Computed values

monoclinic hafnium(IV) oxide (space group #14), interstitial molybdenum atom (Mo$_{\mathrm{i}}$), defect charge +1, electron spin 1/2, point symmetry ~C1 by DFT-HSE06 -> sum of Hf atomic spin populations 0.03 electrons, sum of Mo atomic spin populations 0.78 electrons, sum of O atomic spin populations 0.19 electrons